First-principles data

formula & symmetry & case & theory & remark & result \\
\hline
NiAl2O4 & Fd-3m & Zn substituting for Al, 1 in 16 & r2SCAN meta-GGA & doubtful: the cells may be in different spin or electronic states, so their differences needn't come from the stated change & density of electronic states g(E) within roughly 0.4 eV on either side of the Fermi level 0.141 states/eV per atom; maximum atom-resolved spin moment 1.776 μB \\
Co4Fe4Pd3PtNi4 & C2/m & - & DFT (PBEsol) & - & density of electronic states g(E) within roughly 0.4 eV on either side of the Fermi level 0.923 states/eV per atom; spin polarisation near the Fermi level -61.18 %; maximum atom-resolved spin moment 2.824 μB; mixing energy relative to CoFePdNi and CoFePtNi in the P2/m structure -0.475 meV atom⁻¹ \\